Simulation summary

DFT-r2SCAN predicts that Os2Ba6ON6 [R-3, No. 148] has an average volume of barium atoms by Bader partitioning of 26.3 Å^3, an average volume of osmium atoms by Bader partitioning of 22.9 Å^3, an average volume of oxygen atoms by Bader partitioning of 15.6 Å^3 and an average volume of nitrogen atoms by Bader partitioning of 17.0 Å^3.
DFT-r2SCAN predicts that La5O4(TeO3)2Br3 [C2/m] has a ΔE(VB1–VB2) of 0.00 eV.
DFT-r2SCAN predicts that ZrPt2Ba3O9 [P63/mmc, No. 194] has a cell volume per atom of 14.3 Å3/atom.
DFT-r2SCAN gives In4Pt2La5 [Pbam, No. 55] a Fermi-level DOS including spin-orbit effects of 0.63 per eV per atom.